DFT results

Crystal  Space group  System  Functional  Remark  Result
Hf(MeCp)2Me(OMe) adsorbed on Ru(0001), with a quarter layer of O in hcp hollows (2×2)  -  adsorbed as the whole molecule, 0.57 per square nanometre  r2SCAN+rVV10  at best metastable, as a reacted form is lower in r2SCAN+rVV10  shortest bond from adsorbate O to surface Ru 2.21 Å; shortest bond from adsorbate Hf to surface O 2.20 Å; shortest bond from adsorbate H to surface Ru 2.02 Å; largest change in Hf-O bond length on adsorption 0.304 Å; largest change in Hf-C bond length on adsorption 0.120 Å; largest change in C-H bond length on adsorption 0.037 Å
Cl-adsorbed Ni(111) (θ = 6.4 Cl/nm², initially adsorbate-free surface)  -  surface area of 0.62 nm² per cell  r2SCAN+rVV10  from a provisional projection  mean ICOHP of the intact back bonds to Ni before the modification (surface Ni bonded to 1 Cl of the added atoms) -1.09 eV; mean ICOHP of the intact back bonds to Ni after the modification (surface Ni bonded to 1 Cl of the added atoms) -1.02 eV
gas-phase reaction Lu(OEt)3 → Lu(OH)(OEt)2 + C2H4  -  -  CCSD(T)//PBE0-D3(BJ)  not checked against measurements  activation enthalpy at 298 K (one step) 278.5 kJ/mol
elementary step SiCl2CH3* + * → CH3* + SiCl2* on Si-terminated TiSi2(111) in the C54 phase  -  -  harmonic transition-state theory on r2SCAN+rVV10//rev-vdW-DF2  the same calculation in rev-vdW-DF2 missed its lab check on barriers  log10 of the forward rate constant in s⁻¹ (200 °C) 3.4; log10 of the forward rate constant in s⁻¹ (300 °C) 5.0; log10 of the forward rate constant in s⁻¹ (400 °C) 6.1; log10 of the backward rate constant in s⁻¹ (300 °C, per site at unit coverages) 7.5
tetragonal (P42/nmc) HfO2 with Nd on 18.8% of the cation sites and compensating vacancies on 4.69% of the O sites  -  stress-free, one quasi-random Hf26Nd6O61 cell  HSE06  not checked against measurements; the tetragonal cell is distorted, and is tetragonal only on average; nearer to cubic than to tetragonal; 4f levels left out  calculated band gap (counting any defect levels) 5.7 eV
VF4  P2_1/c  -  rev-vdW-DF2  has imaginary modes; open d shells are described poorly without a U  highest phonon frequency, without LO-TO splitting 816 cm-1; zero-point energy 0.058 eV/atom; vibrational entropy at 298 K per mole of formula units 119.3 J/(mol K)
4H-SiC  P6_3mc  C vacancy (V_C), at the k site of C, total magnetic moment 0 μ_B for q = +2 and 1 μ_B for q = +1  HISS  such values missed their lab check  vertical emission energy if radiative (electron capture at charge +2) 1.07 eV; vertical photoionization energy (electron release from charge +1) 2.35 eV; vertical emission energy if radiative (hole capture at charge +1) 1.33 eV; vertical photoionization energy (hole release from charge +2) 2.61 eV
glassy Ga2O3  -  15 O atoms (those within 4 Å of the defect) at an O vacancy holding one H (charge +1; as H on metal; the missing O was bonded to 3 Ga; nearest metals Ga at 1.8 Å, Ga at 2.0 Å, Ga at 2.3 Å, Ga at 3.1 Å and Ga at 3.2 Å)  r²SCAN  not checked against measurements; a learned potential made the glass; without the cell's charged background, about 0.2 eV higher per unit of positive charge  mean initial-state O 1s binding-energy shift (relative to the same atoms without the defect) -0.06 eV
clean α-MoO3(010) surface with an adsorbed Rh_2 cluster  -  most stable configuration found, no reaction with the surface  PBEsol  the same calculation in r2SCAN+rVV10 missed its lab check  binding energy per atom against isolated adatoms (positive if bound) 0.33 eV; energy to detach one atom as an isolated adatom 0.66 eV; energy per atom relative to the bulk metal 2.12 eV; binding energy per atom against free atoms (positive if bound) 4.56 eV
gaseous ZrCl3(NMe2)  -  name: trichloro(dimethylamido)zirconium  ωB97M-V//ωB97X-D3(BJ)  a structure keeps a stray imaginary mode  change in the cation's energy on relaxing from the neutral's geometry -0.62 eV
ScSi  Cmcm  off-center O on the Si site  RPBE + defect scattering theory  not checked against measurements; another form has nearly the same energy  residual resistivity in the dilute limit (averaged over directions) 48.8 μΩ cm per at.%
Si substituting for Ni at the coincidence interface of NiAl(110) with Si-terminated 3C-SiC(111)  -  one solute atom per 1.16 nm², matched at 10:14 surface cells, rotated by 10.9°, SiC strained by 1.4% and -0.6%  r²SCAN  not checked against measurements; an idealized interface, with no sites tried inside the SiC  free-surface segregation energy from a substitutional site in bulk NiAl (negative if bound) (solute on the NiAl fracture surface) -1.38 eV
pristine TiN(100)  -  reaction C6H6N* + H2 → aniline + H* at a full inhibitor layer of aniline (bound by aniline → C6H6N* + ½ H2; 4.5 per nm²), A = 1.78 nm² per cell  RPBE//r2SCAN+rVV10  r2SCAN+rVV10 missed its lab check on layers' densities and losses  activation barrier (from the adsorbed state) 0.51 eV; transition-state energy (relative to the separated reactants) 0.74 eV; reaction energy (from the separated reactants to the adsorbed products) 0.42 eV; reaction energy (from the separated reactants to the separated products) 0.50 eV; desorption energy of the gaseous product 0.08 eV
a-Si3N4 surface bearing 4.3 NH2 groups and 4.3 NH groups per nm²  -  reaction [CH3O3S]* + Mo(CO)6 → [CH3O3S]Mo(CO)5* + CO at a full inhibitor layer of methanesulfonic acid (bound by MeSO3H + NH2* → CH3SO3* + NH3; 3.4 per nm²), less one molecule per cell,, 1.16 nm² supercell, gas pressure 10 Pa  transition-state theory on optB88-vdW//r2SCAN+rVV10  not checked against measurements; its edge-sharing tetrahedra may be unusually reactive; one patch of a glass that a learned potential made; the slab has a lower form; with estimated vibrations  Arrhenius activation energy of the reaction from the adsorbed state (250 °C) 1.62 eV; log10 of the rate constant of the reaction from the adsorbed state in s⁻¹ (250 °C) -2.8; log10 of the reverse rate constant in s⁻¹ (250 °C) 10.7; log10 of the reaction probability per collision (250 °C) -12.0
W(CO)6 on an amorphous SiO2 surface with an Si-CH3 density of 4.1 nm⁻²  -  adsorbed as the whole molecule, 0.69 per square nanometre  rev-vdW-DF2//r2SCAN+rVV10  not checked against measurements; one small patch, and a learned potential made the glass  adsorption energy (negative if bound) -0.46 eV
c-BN  -  interstitial H (H_i), defect charge +1, Cs point symmetry  RPBE at r2SCAN's lattice  -  bond length H-N (at the defect) 1.015 Å; distance H···N (to the nearest acceptor that the defect's H faces) 1.716 Å